First-principles data

crystal, system, functional, remark, "formation energy at the metal gate Fermi level, chemical potential from O2 molecules [eV]", "ΔE_scav for this O taking an inner N site of the electrode, with the N displaced towards or into the interface, negative if favorable [eV]", reaction energy for O scavenging from this site by an existing N vacancy in the electrode (negative = exothermic) [eV], reaction energy for moving this site's oxygen atom to the nearer interface (negative = exothermic) [eV]
vacant O site in a stack of (010)-oriented monoclinic HfO2 between TiN(001) contacts with 7.5×10¹⁴ more O atoms per cm², "9.6 angstrom from the electrode's outer atomic plane at interface no. 1, inside monoclinic HfO2, bonding partners 4 Hf, 9.4×10¹³ per square centimetre", LAK, one site in one model; not checked against measurements, 6.58, 6.00, 1.39, 4.32